DFT results

Crystal	Symmetry	Method	Result
orthorhombic dicalcium lead tetraoxide	Pbam	HSE06 hybrid DFT	magnetic moment 0.0 μB per atom
orthorhombic LaCu5Sn (110) surface	Pnma	r2SCAN meta-GGA	surface energy 1.3 J/m²